formula	space group	functional	bulk modulus [GPa]
ZnCdSe4	P21/c	DFT-PBEsol	64
tetragonal Pd$_{4}$Mo$_{4}$W$_{7}$V	I4mm, no. 107	PET-MAD-S 1.6 (machine-learned potential)	223
tetragonal InIr$_{2}$Zr	I4/mmm, no. 139	DFT-PBEsol	216
cubic In$_{4}$Sb$_{3}$P	P$\bar{4}$3m, no. 215	DFT-r2SCAN	48
tetragonal Au$_{4}$MnHf	P4/mmm, no. 123	SevenNet-0 (machine-learned potential)	149
cubic SnZnBa$_{2}$	Fm$\bar{3}$m, no. 225	MACE-MPA-0+D3(BJ) (machine-learned potential)	29
RaS2	C2/c	DFT-PBEsol	36
monoclinic SnCdK$_{2}$S$_{4}$	C2, no. 5	MACE-MPA-0 (machine-learned potential)	22
YCoNi3Sn6	Cm	MACE-MPA-0 (machine-learned potential)	87
orthorhombic AlCu$_{5}$Ni$_{6}$	Immm, no. 71	DFT-PBEsol	196
La3In2	Immm	MACE-MPA-0 (machine-learned potential)	38
triclinic NbTa$_{3}$Ru$_{4}$C$_{6}$	P1, no. 1	PET-OMat-S (machine-learned potential)	188
BaPdP	P-6m2	DFT-PBEsol	77
rhombohedral AlCu$_{2}$PtSc$_{4}$	R$\bar{3}$m, no. 166	DFT-PBEsol	103
monoclinic WNbTa$_{5}$	Cm, no. 8	PET-OMAD-S (machine-learned potential)	181
monoclinic SnAlTe	C2/m, no. 12	r²SCAN+D3(BJ)	27
rhombohedral Mg$_{2}$SeTe	R$\bar{3}$m, no. 166	PBEsol+D4	59
tetragonal Ca$_{2}$BaPSb	P4mm, no. 99	DFT-HSE06	28
tetragonal U$_{4}$N$_{4}$ICl$_{3}$	I4mm, no. 107	SevenNet-l3i5 (machine-learned potential)	20
trigonal Ru$_{2}$CaO$_{6}$	P$\bar{3}$1m, no. 162	SevenNet-0 (machine-learned potential)	93
rhombohedral In$_{6}$Cu$_{7}$	R$\bar{3}$m, no. 166	DFT-PBEsol	95
rhombohedral AlCu$_{2}$Ni	R3m, no. 160	DFT-PBEsol	156
tetragonal ZnAg$_{2}$Br$_{4}$	P$\bar{4}$2m, no. 111	BLYP	19
MnCo2	Cmcm	PET-OMat-S (machine-learned potential)	61
tetragonal NiPt$_{2}$Co$_{2}$Fe$_{5}$	P4mm, no. 99	MACE-MPA-0 (machine-learned potential)	194
monoclinic HgZnCd$_{4}$Se$_{5}$Te	Cm, no. 8	Stillinger-Weber (force field)	54
cubic Li$_{3}$Na$_{5}$	Im$\bar{3}$m, no. 229	WC	9
monoclinic Co$_{5}$FeMn	P2/m, no. 10	MEAM (force field)	186
tetragonal NiIr$_{4}$Y$_{5}$	P4/mmm, no. 123	SevenNet-0 (machine-learned potential)	113
orthorhombic CaBa$_{2}$S$_{3}$	Immm, no. 71	PET-MAD-S 1.6 (machine-learned potential)	49
monoclinic TiHfNb$_{4}$Ta$_{4}$C$_{10}$	P2/m, no. 10	MACE-MPA-0 (machine-learned potential)	336
2H-tungsten ditelluride	-	r²SCAN+rVV10	40